{"compound": "In2AsSb", "space_group": "P3m1", "method": "PBE+D3(BJ)", "average volume per atom [Å3/atom]": 31.8}
{"compound": "monoclinic Sn2Zn2Ni3", "space_group": "C2/m", "method": "PET-OMat-S (machine-learned potential)", "average volume per atom [Å3/atom]": 16.6}
{"compound": "hexagonal CuSrSb", "space_group": "P6_3/mmc", "system": "Ge_Sb defect, 1 in 8", "method": "SevenNet-l3i5 (machine-learned potential)", "ΔE_sub [eV]": 0.73}
{"compound": "monoclinic TiZrHf2O8", "space_group": "Pm", "system": "neutral v_O defect (next to 1 Ti), 24-atom cell", "method": "PBEsol", "maximum displacement of a host atom from its unrelaxed position [Å]": 0.173}
{"compound": "orthorhombic MoNb2TiSi8", "space_group": "C222", "system": "In_Si defect (next to 1 Mo, 3 Nb, 9 Si and 1 Ti), 1 in 16", "method": "rev-vdW-DF2", "density of states within about 0.4 eV of the Fermi energy [states/eV per atom]": 0.376}
{"compound": "monoclinic SnK5As3", "space_group": "P2_1/c", "system": "neutral v_As defect (6-fold site), 36-atom cell, from the pure elements", "method": "PET-OMat-S (machine-learned potential)", "formation energy [eV]": 1.47}
{"compound": "MoRu4", "space_group": "P-6m2", "method": "PBEsol", "density of states within about 0.4 eV of the Fermi energy [states/eV per atom]": 0.909}
{"compound": "orthorhombic ordered Ge0.5Si0.5O2", "space_group": "Pmmm", "method": "PBEsol", "average electron effective mass [m₀]": 0.33}